Calculated properties

At the PBEsol level, scandium platinum nickel germanide (Sc<sub>4</sub>PtNi<sub>2</sub>Ge) (No. 166) (remark: without LO-TO splitting) shows a highest-frequency Γ mode without LO–TO splitting of 255 cm^-1.
According to PBEsol, the Ru-Pd compound Ru<sub>4</sub>Pd<sub>5</sub> (No. 139) (remark: without LO-TO splitting) has a highest-frequency Γ mode without LO–TO splitting of 282 cm^-1.
According to HISS, the Sr-Mg-Al compound SrMgAl<sub>3</sub> (No. 119) (remark: without LO-TO splitting) has a highest-frequency Γ mode without LO–TO splitting of 360 cm^-1.
According to MACE-MPA-0 (machine-learned potential), Ta4GaGeC2 (P-6m2) (remark: without LO-TO splitting) has a highest-frequency Γ mode without LO–TO splitting of 561 cm^-1.
According to PBEsol, indium aluminum phosphide (InAl<sub>3</sub>P<sub>4</sub>) (No. 38) (under biaxial strain of -1% in the (100) plane) (remark: without LO-TO splitting) has a highest-frequency Γ mode without LO–TO splitting of 441 cm^-1.
According to MACE-MPA-0 (machine-learned potential), the Rh-Co compound Rh<sub>5</sub>Co (No. 164) (remark: without LO-TO splitting) has a highest-frequency Γ mode without LO–TO splitting of 244 cm^-1.
At the vdW-DF-cx level, Ag<sub>3</sub>PS<sub>4</sub> (No. 215) (remark: without LO-TO splitting) shows a highest-frequency Γ mode without LO–TO splitting of 460 cm^-1.
According to PET-OMat-S (machine-learned potential), Y<sub>2</sub>V<sub>2</sub>CSi<sub>2</sub> (No. 12) (remark: without LO-TO splitting) has a highest-frequency Γ mode without LO–TO splitting of 641 cm^-1.
According to PBEsol, TiMnIrPt (Pmmm) (remark: without LO-TO splitting) has a highest-frequency Γ mode without LO–TO splitting of 263 cm^-1.
According to PET-OMat-S (machine-learned potential), the Mg-Ni-Ga compound Mg<sub>2</sub>Ni<sub>2</sub>Ga<sub>3</sub> (No. 12) (remark: without LO-TO splitting) has a highest-frequency Γ mode without LO–TO splitting of 278 cm^-1.
At the PBEsol level, CdSb<sub>2</sub>O<sub>6</sub> (No. 162) (remark: without LO-TO splitting) shows a highest-frequency Γ mode without LO–TO splitting of 645 cm^-1.
According to HSE06, the Ti-Ga compound Ti<sub>5</sub>Ga (No. 65) (remark: without LO-TO splitting) has a highest-frequency Γ mode without LO–TO splitting of 275 cm^-1.